- YAgZn11 (space group C2/m): r²SCAN bare intraband plasma frequency ħω_p 5.74 eV, minimum Drude plasma frequency over polarization directions 5.10 eV, lowest plasmon frequency 12.03 eV, plasmonic FOM (−Re ε/Im ε) at 633 nm 0.25, solar absorptance α_s (opaque) 30 %, light transmittance τ_v of a 10 nm layer 15 %
- VNi6Ga (space group P4/mmm): r²SCAN bare intraband plasma frequency ħω_p 2.06 eV, lowest plasmon frequency 13.24 eV, plasmonic FOM (−Re ε/Im ε) at 633 nm 0.35, solar absorptance α_s (opaque) 31 %, light transmittance τ_v of a 10 nm layer 12 %, bandwidth of hyperbolic dispersion 0.00 eV
- Ca2Au4Zn3Sn (space group P-4m2): r²SCAN bare intraband plasma frequency ħω_p 4.88 eV, minimum Drude plasma frequency over polarization directions 3.75 eV, lowest plasmon frequency 10.35 eV, plasmonic FOM (−Re ε/Im ε) at 633 nm 0.91, solar absorptance α_s (opaque) 27 %, light transmittance τ_v of a 10 nm layer 28 %
- dinickel boride (Ni2B) (space group P-1): r²SCAN bare intraband plasma frequency ħω_p 4.52 eV, minimum Drude plasma frequency over polarization directions 3.61 eV, lowest plasmon frequency 21.60 eV, plasmonic FOM (−Re ε/Im ε) at 633 nm 0.13, solar absorptance α_s (opaque) 41 %, light transmittance τ_v of a 10 nm layer 27 %